DFT results

## C dangling bond (backed by three C, a C on a Si site of the top layer) with added OH near the interface of SiO2 on the polar faces of 4H-SiC (model 4), depth 1.1 Å in the 4H-SiC, SiO₂ on Si-face (0001), interface 1
HISS results
remark: one site in one model; shallow levels aren't counted; a lower structure may be missing
energetically favoured defect charge q throughout the energy gap of 4H-SiC: 0.00 e